Calculated properties

r2SCAN+rVV10 predicts that Ti-site co-substituted α-PbO2-type TiO2 (1 Gd + 1 Ta, 16-f.u. cell) (lowest in energy of the arrangements tried, cell shape and volume relaxed, space group P1) (remark: not checked against measurements; the α-PbO2-type cell is partly reconstructed; the α-PbO2-type cell's phonons weren't tested) has a mean bond length of Ti of 1.939 Å, an effective coordination number of Ti of 5.4, a mean bond length of Ta of 1.982 Å, an effective coordination number of Ta of 5.6, a mean bond length of Gd of 2.228 Å and an effective coordination number of Gd of 5.9.

r2SCAN with HSE06 band edges + a polaron self-interaction correction gives substitutional barium on the silicon site in zircon-type hafnium orthosilicate (remark: a charge may not be stable) a zero phonon line (electron capture at charge -1) of 4.07 eV, a relaxation energy (electron capture at charge -1) of 1.32 eV, a mean phonon energy (electron capture at charge -1) of 60 meV, a classical barrier to nonradiative capture (electron capture at charge -1) of 1.44 eV and an emission width at 300 K (electron capture at charge -1) of 0.73 eV.

r2SCAN+rVV10 predicts that a neutral Sb atom on Si's site in H-terminated Si(001)-(2×1) (2.36 nm² supercell) (remark: this method missed its lab check; a state is metallic, and so sensitive to the k-mesh) has a segregation energy from the ninth atomic layer to the sixth atomic layer (negative if favourable) of 0 eV and a segregation energy from the ninth atomic layer to the top atomic layer, with that site's H gone to the gas as ½ H2 (negative if favourable) of -1.28 eV.

HSE06 on r2SCAN geometries gives an O atom (bonded to 1 In, 1 Ga and 1 Zn; 3.41 Å from the defect) at an O vacancy (charge 0; the missing O was bonded to 2 In and 1 Ga; nearest metals Ga at 1.6 Å, In at 1.8 Å, In at 2.5 Å, In at 3.3 Å and In at 3.5 Å) in amorphous phase of In-Ga-Zn-O with 4:1:1 cation stoichiometry (remark: such values missed their lab check; a learned potential made the glass) a quadrupole coupling C_Q of ¹⁷O of 5.18 MHz.

HISS gives a Si dangling bond (backed by two O and one Si) with added Br near the interface of SiO2 on Si0.75Ge0.25(110) strained to Si (1.4 Å into the amorphous SiO2 from interface 1) (remark: one site in one model; shallow levels aren't counted; a lower structure may be missing) a stable charge across the gap of Si0.75Ge0.25 of 0.00 e.

r2SCAN with half a core hole predicts that an O atom (neighbours Zn at 1.88 Å (which has 3 O), Ga at 1.94 Å (4 O), Zn at 2.13 Å (5 O), Zn at 2.15 Å (4 O); 2.12 Å from the defect) at an O vacancy (charge +2; the missing O was bonded to 4 Zn; nearest metals Zn at 1.9 Å, Zn at 2.0 Å, Zn at 2.3 Å, Zn at 2.4 Å and Ga at 2.9 Å) in amorphous Ga-Zn oxide (Ga:Zn = 1:5) (remark: such values missed their lab check; a learned potential made the glass) has a shift of the onset of the O K-edge absorption (relative to the same atom without the defect) of -0.33 eV and a shift of the centroid of the O K-edge absorption (relative to the same atom without the defect) of -0.33 eV.

r2SCAN molecular dynamics gives one impact of a neutral 25 eV Ar atom on hydroxylated monoclinic HfO2(-111), with 2.3 terminal OH and 2.3 bridging OH per nm², after 3.1 exchanges per nm² of OH for Cl (incident along the normal, aimed at a point 0.1 Å from the highest Hf atom, on a line that passes 1.87 Å from O at the top and 0.10 Å from Hf 1.0 Å below the top, slab at 0 K) (remark: the total energy wasn't well conserved; one trajectory, not a mean) a greatest recoil energy of any of the slab's O atoms of 1.24 eV, a greatest recoil energy of any of the slab's Hf atoms of 10.57 eV, a greatest recoil energy of any of the slab's H atoms of 0.26 eV and a greatest recoil energy of any of the slab's Cl atoms of 0.56 eV.

BEEF-vdW on rev-vdW-DF2 geometries gives an ordered monolayer of the carboxylic acid C3H6O2 (R-COOH → RCOO* + ½ H2, R = ethyl) on pristine Rh(111) (grafting density 4.6 molecules/nm², 2 per simulation cell) (remark: not checked against measurements) a reaction energy per molecule (from the uncoated surface and the gas, negative if favourable) of -0.67 eV and a work function of the uncoated surface of 5.36 eV.

a mean-field microkinetic model on rev-vdW-DF2 (worse than guessing on published processes) predicts that thermal ALD of ZrAl3 on Al-terminated D0_23-ZrAl3(110) using ZrCl4 and Al(C2H5)3 dosed in that order (doses: 10 Pa for 2 s then 100 Pa for 10 s, with 5 s purges) (remark: this model missed its lab check; no growth of ZrAl3; that may be false, as this functional puts deposition too far uphill) has a net Al growth per cycle (100 °C) of 0.00 atoms/nm² and a net Zr growth per cycle (100 °C) of 0.00 atoms/nm².

r2SCAN+rVV10 predicts that wurtzite GaN doped with 33.3% Lu on the cation sites (film orientation (0001), biaxial strain 0%, one Ga32Lu16N48 SQS, switching path: uniform, via layered hexagonal) has a volume per cation site (at the transition state) of 24.47 Å³, a c/a ratio (at the transition state) of 1.493 and a calculated band gap (at the transition state) of 1.91 eV.

harmonic transition-state theory on rev-vdW-DF2 predicts that SiH2Br2(ads) → SiH2Br(ads) + Br(ads) on the Mo(111) surface (remark: this method missed its lab check on barriers; it probably has a faster way to split; the saddle is mainly another motion than the bond's breaking; further bonds break past the saddle) has a log10 of the forward rate constant in s⁻¹ (200 °C) of 12.6, a log10 of the forward rate constant in s⁻¹ (300 °C) of 12.6, a log10 of the forward rate constant in s⁻¹ (400 °C) of 12.6, a log10 of the backward rate constant in s⁻¹ (300 °C, per site at unit coverages) of -13.0 and a log10 of the reaction probability per collision from the gas (300 °C) of 0.0.

HSE06 gives substitutional rhenium on the gallium site in InGaZnO4 (indium gallium zinc oxide) (space group P2/m) (Ga and Zn ordered in rows, charge +1, spin 3/2, about C1 symmetry, nucleus: O with 1 Ga at 1.87 Å, 1 Re at 1.99 Å and 1 Zn at 2.08 Å, 1.99 Å from the atom with the most spin) a principal ¹⁷O hyperfine value (smallest in size) of -14.0 MHz, a principal ¹⁷O hyperfine value (middle in size) of -25.5 MHz, a principal ¹⁷O hyperfine value (largest in size) of -27.1 MHz and a core-polarization part of the isotropic ¹⁷O hyperfine coupling of 3.99 MHz.

rev-vdW-DF2 predicts that SiHCl3(ads) → SiCl3(ads) + H(ads) on MoSi2(112) (tetragonal, Si termination, F precoverage 14.5 nm⁻²) (surface cell area 1.24 nm²) (remark: this method missed its lab check on clean surfaces' barriers; the surface itself rearranges; the layer has a lower arrangement that the search missed; the layer rearranges into a higher form than its reference, and a lower one may exist; may include a further rebuilding of the surface) has an activation barrier from the adsorbed reactant of 1.65 eV.

r2SCAN+rVV10 predicts that a short-circuited TiN(111)/Hf0.5Zr0.5O2(001)/TiN(111) capacitor with a polar Pca2_1 film and Ti-terminated electrodes (8 cation planes thick, ordered alloy, rock-salt TiN strained to fit the film, abrupt single-domain model, polarization counted from cubic fluorite, polarized from bottom to top, with one added O atom in the top electrode, one per 79 Å², neutral cell, planes counted from the interface that the polarization points away from) (remark: not checked against measurements; an electrode reconstructed; the defect may be spread over several sites; the film became distorted at an interface) has a mean cation Bader charge in cation plane 7 of 2.54 e and a mean cation Bader charge in cation plane 8 of 2.08 e.

rev-vdW-DF2 predicts that the conversion of adsorbed N2H4 to 2 NH2 adsorbates on acac/Ir(111) at a surface ligand density of 1.9 nm⁻² (1.61 nm² cell, acac: acetylacetonate) (remark: not checked against measurements) has a reaction energy (each species adsorbed separately) of -0.99 eV.

harmonic transition-state theory on r2SCAN+rVV10//rev-vdW-DF2 predicts that Cl loss from SiCl4* to give SiCl3* and Cl* on the Si-terminated (110) facet of Mo3Si already carrying 8.9 O adatoms per nm² (surface cell area 1.35 nm²) (remark: the same calculation in rev-vdW-DF2 missed its lab check on clean surfaces' barriers; the layer has a lower arrangement that the search missed; the layer rearranges into a higher form than its reference, and a lower one may exist) has a log10 of the forward rate constant in s⁻¹ (200 °C) of -1.7, a log10 of the forward rate constant in s⁻¹ (300 °C) of 0.7, a log10 of the forward rate constant in s⁻¹ (400 °C) of 2.4 and a log10 of the reaction probability per collision from the gas (300 °C, if the layer doesn't block it) of -10.9.

rev-vdW-DF2 gives Ti(CH3)Cl3* dissociation to Ti(CH3)Cl2* and Cl* on C54-phase TiSi2(131) with mixed Si/Ti termination (indexed with a < b < c) (remark: the barrier may be too low, as DFT didn't follow the whole path; it probably has a faster way to split) a Ti-Cl distance in the transition state (breaking bond) of 3.69 Å, a magnitude of the transition state's imaginary frequency (rigid slab) of 25 cm-1, a net Bader charge on the adsorbate in the transition state of -0.81 e and a zero-point correction to the forward barrier of -0.02 eV.

PBEsol gives Pca2₁ ZrO2 with Ca on 3.12% and W on 3.12% of the cation sites (stress-free boundary conditions, one quasirandom Zr30CaWO64 simulation cell, whole-cell polarization switching that swaps polar and spacer layers) (remark: not checked against measurements) a switching barrier of 33.8 meV per formula unit, an energy of the reversed state relative to the start, with the dopants left in place of 0.0 meV per formula unit and a spontaneous polarization (half the charge switched along c) of 53.5 μC/cm².

HSE06 gives substitutional calcium on the yttrium site complexed with substitutional fluorine on the oxygen site in cubic yttrium(III) oxide (space group Ia-3) (charge +1, spin 1/2, on the Y site with 6 O at a mean 2.28 Å, about C1 symmetry, nucleus: Ca with 5 O at 2.28 to 2.48 Å and 1 F at 2.43 Å, part of the defect, 2.48 Å from the atom with the most spin) a quadrupole coupling eQVzz/h of ⁴³Ca of -4.75 MHz, a field-gradient asymmetry η of 0.35, a net spin on the atom (in its Voronoi cell) of -0.001 electrons, a net s spin on the atom (in its PAW sphere) of -0.001 electrons and a net d spin on the atom (in its PAW sphere) of -0.001 electrons.

RPBE gives substitutional Cu on the Si sublattice at the Σ3 (112)[1-10] symmetric tilt boundary in fluorite CoSi2 (solute coverage 0.96 atoms/nm²) (remark: not checked against measurements) a segregation energy from the same sort of site in bulk CoSi2 (negative if bound) (most stable site) of -1.06 eV.

r2SCAN with semicore states gives an In atom (bonded to 6 O at 2.12 to 2.34 Å) in amorphous InZnO_x (In/Zn = 2/1) (no defects, quench #7) (remark: such values missed their lab check, which had only other elements; a learned potential made the glass) a quadrupole coupling C_Q of ¹¹⁵In of 185 MHz.

HSE06 predicts that Ge on La's site in hexagonal La2O3 (space group P-3m1) (charge -2, spin 1/2, about C1 symmetry, nucleus: O with 1 Ge at 1.98 Å and 5 La at 2.61 to 2.97 Å, 1.98 Å from the atom with the most spin) (remark: this charge is never the stable one) has an isotropic ¹⁷O hyperfine coupling a of -5.42 MHz, an axial ¹⁷O hyperfine coupling b (A∥ = a + 2b) of -7.16 MHz, a quadrupole coupling eQVzz/h of ¹⁷O of -3.28 MHz, a field-gradient asymmetry η of 0.21, a net spin on the atom (in its Voronoi cell) of 0.057 electrons and a net s spin on the atom (in its PAW sphere) of 0.001 electrons.

ωB97M-V/SMD//B3LYP-D4 with no outer waters predicts that [MoO(C2O4)(OH)(H2O)2] in aqueous solution (distorted octahedral, doublet, ligand bound by 2 carboxyl O; ligand, in any protonation state: oxalate) has an intrinsic atomic orbital charge on Mo of 1.80 e, an intrinsic atomic orbital charge on the oxalate ligand of -1.24 e, an intrinsic atomic orbital charge on the hydroxide ligand of -0.42 e, an intrinsic atomic orbital charge on the oxo ligand of -0.49 e, a mean intrinsic atomic orbital charge per water ligand of 0.17 e and an intrinsic atomic orbital charge on the most positive H of 0.454 e.

optB88-vdW//rev-vdW-DF2 predicts that the reaction SiH2I2* → SiH2I* + I* on Ni-terminated δ-Ni2Si(100) (axes b < a < c) precovered with 2.9 CH2CHCH2 per nm² (surface cell area 1.05 nm²) (remark: the same calculation in rev-vdW-DF2 missed its lab check on clean surfaces' barriers; the barrier may be too high, as the path starts above the reactants' lowest state; the saddle has no imaginary mode on a rigid slab; the layer rearranges into a higher form than its reference, and a lower one may exist; the barrier may be too low, as DFT didn't follow the whole path) has an energy of the transition state relative to the gas-phase reactant of -0.41 eV and an energy of the transition state less that on the clean surface, both relative to the gas of 1.84 eV.

PBEsol (partly with r2SCAN force constants) + T-matrix and Boltzmann transport predicts that Ni on In's site in zinc-blende InP (space group F-43m) (charge -1, 2 unpaired electrons, no free-carrier scattering, 1e20 defects/cm³) (remark: the same calculation in r2SCAN missed its lab check on dopants that give free carriers; the defect's scattering is probably a little low; leaves out scattering by the defect's spin or reorientation; from a small supercell, whose images affect the defect strongly; sensitive to a small gap between the defect's levels) has a lattice thermal conductivity at 200 K of 16.0 W/(m K), a lattice thermal conductivity at 400 K of 10.4 W/(m K) and a lattice thermal conductivity at 600 K of 7.71 W/(m K).

rev-vdW-DF2 predicts that an ordered monolayer of the alkyne C20H38 (R-C≡CH → RCC* + ½ H2, R = octadecyl) on bare NiAl(110) surface (grafting density 3.46 molecules/nm², 2 per simulation cell) (remark: this kind of calculation missed its lab check) has a monolayer thickness (from the uncoated surface's top atom to the molecules', not counting H) of 15.6 Å.

RPBE on rescaled PBEsol geometries predicts that an isolated [111] nanowire with a diameter of 0.56 nm, made of Ni (nickel) (space group Fm-3m) (14 atoms per unit cell, T = 300 K, transport along the wire axis) (remark: not checked against measurements; a lower magnetic state may have been missed) has a ballistic conductance of 2.17 G₀, a ballistic conductance per cross-sectional area of 0.660 ×10¹⁵ S/m², a ratio to the bulk's ballistic conductance per area of 0.398, a ratio to the bulk's conductivity (at the same constant relaxation time) of 0.255 and a share of the ballistic conductance in the majority spin channel of 27 %.

r2SCAN on an unrelaxed geometry taken from a crystal predicts that gaseous Fe3(CO)9Te2 (from the crystal with space group P-1, 2 formula units per primitive cell) has an energy of the S = 1 state relative to the S = 0 state of 153 kJ/mol, an energy of the S = 2 state relative to the S = 0 state of 320 kJ/mol, an energy of the S = 3 state relative to the S = 0 state of 486 kJ/mol, an energy of the S = 4 state relative to the S = 0 state of 726 kJ/mol, an energy of the S = 5 state relative to the S = 0 state of 953 kJ/mol and an energy of the S = 6 state relative to the S = 0 state of 1272 kJ/mol.

r2SCAN+rVV10 predicts that the reaction B(CH3)3(g) → B(CH3)2* + CH3* (dissociative adsorption) at two bonded surface atoms (bare C and bare C) on otherwise H-covered diamond(110) (1.07 nm² cell) (remark: not checked against measurements) has an adsorption energy before reaction (negative if bound) of -0.44 eV and a reaction energy (from the separated reactants to the product) of -0.69 eV.

PBEsol on rescaled r2SCAN geometries gives Br trapped at a vacancy of Al in OsAl (space group Pm-3m) (Br next to 8 Os and 6 Al, including the vacancy's formation, Br taken from HBr with release of H2, removed Al referred to the pure element) (remark: not checked against measurements) a solution energy (without zero-point energy) of 5.16 eV and a solution energy (with zero-point energy from r2SCAN) of 5.15 eV.

LAK on r2SCAN geometries predicts that an H atom (of a hydroxyl; nearest O at 0.989 and 1.76 Å; its O has Zn at 2.02 Å (which has 4 O), Zn at 2.08 Å (4 O), In at 2.46 Å (5 O)) at interstitial H (charge +1; as a hydroxyl; nearest metals Zn at 2.2 Å, Zn at 2.4 Å, Ga at 2.4 Å, In at 2.7 Å and Zn at 2.8 Å) in amorphous phase of In-Ga-Zn-O with 1:3:6 cation stoichiometry (remark: such values missed their lab check, which had only other elements; a learned potential made the glass) has a quadrupole coupling C_Q of ²H of 0.222 MHz and a field-gradient asymmetry η of 0.04.

r2SCAN+rVV10 on rescaled PBEsol geometries gives adsorbed P* on the (0001) facet of Ru (ruthenium metal) (space group P63/mmc) (unreconstructed, B-type step (close-packed, triangular microfacet) of vicinal (01-19), terraces averaging 10.5 Å, steps alternating A and B, P at the step every 8.1 Å along it, bound to 1 Ru at the foot of the step, 2 Ru in the terrace and 2 Ru at the edge) (remark: not checked against measurements) an energy relative to its best terrace site of -0.37 eV.